Simulation summary

According to DFT (r2SCAN), NbPd<sub>7</sub> [Cmmm] has an E<sub>form</sub> of -0.3 eV atom⁻¹.
At the r2SCAN+rVV10 level, CaBeSn<sub>2</sub>As<sub>4</sub> [I-4] shows an E<sub>form</sub> of -0.3 eV atom⁻¹.
At the DFT (r2SCAN) level, Ba<sub>2</sub>Ag<sub>6</sub>As<sub>5</sub> [I4/mmm] shows an E<sub>form</sub> of -0.4 eV atom⁻¹.
At the hybrid DFT (HSE06) level, LuBiS<sub>3</sub> [Pnma] shows an E<sub>form</sub> of -1.3 eV atom⁻¹.
At the r2SCAN+rVV10 level, Mg3Bi2Te [C2/m] shows an E<sub>form</sub> of -0.4 eV atom⁻¹.
At the DFT (r2SCAN) level, USi<sub>3</sub> [Pm-3m] shows an E<sub>form</sub> of -0.3 eV atom⁻¹. Experimentally, it has a formation enthalpy of -31.2 kcal/mol (298 K).
At the DFT (r2SCAN) level, TaAlB [Cmcm] shows an E<sub>form</sub> of -0.6 eV atom⁻¹.
At the r2SCAN+rVV10 level, K<sub>2</sub>TeSe<sub>3</sub> [P2<sub>1</sub>/c] shows an E<sub>form</sub> of -0.8 eV atom⁻¹.